Simulation summary

* orthorhombic Cr3Zn in Cmmm, constrained to the Cr3Cu lattice: r2SCAN meta-GGA density of states N(E) averaged over approximately E_F ± 0.2 eV 0.547 states/eV per atom, avg. Fermi velocity v_F 3.984 10⁵ m/s
* cubic Nb3Ru in Pm-3n, uniaxially strained by +1% along [111]: HSE06 hybrid DFT density of states N(E) averaged over approximately E_F ± 0.2 eV 0.555 states/eV per atom, energy relative to the unstrained structure 0.721 meV per atom, σ_uniaxial (tensile > 0) 1.413 GPa
* TaSe2 in Fmm2, +1% biaxial strain in the (010) plane: DFT-LDA density of states N(E) averaged over approximately E_F ± 0.2 eV 0.845 states/eV per atom, avg. Fermi velocity v_F 2.586 10⁵ m/s
* Ti2BN in Cmcm, -1.5% uniaxial strain along [010]: r2SCAN-L density of states N(E) averaged over approximately E_F ± 0.2 eV 0.379 states/eV per atom